{"formula": "Pt", "sg": "Fm-3m", "case": "substitutional Y solute on the Pt site at a coherent (111) twin boundary", "xc": "r2SCAN", "Q_Bader(Y), site nearest the fault plane [e]": 1.76, "nearest-neighbour distance of Y at the site closest to the fault plane [Å]": 2.827, "yttrium Bader net charge away from the fault (bulk-like site) [e]": 1.75, "shortest interatomic distance to Y at a site far from the fault [Å]": 2.814, "defect relaxation volume away from the fault, in the bulk-like region [Å^3]": 7.5}
{"formula": "Y atom dissolved interstitially in amorphous ZrO2", "case": "total charge +3, sample mean over the set of cells", "xc": "r2SCAN", "remark": "a learned potential made the glass", "Bader net charge q_B of Y at the initial site of the migration path [e]": 2.25, "total magnetization at the starting point of the migration path [μ_B]": 0.0, "distance from Y to its nearest atom at the start of migration [Å]": 2.20, "host strain energy at the start of the migration path [eV]": 3.90}
{"formula": "bixbyite Y2O3", "case": "nitrogen–germanium defect pair (NO–GeY), charge 0, on the Y site with 6 O at 2.25 to 2.33 Å, atom: Y with 5 O at 2.17 to 2.41 Å and 1 N at 2.44 Å, 2.4 Å from the defect", "xc": "r2SCAN", "Y Bader charge q (ground state) [e]": 2.18, "Bader charge difference Δq of Y (defective minus pristine crystal) [e]": -0.02}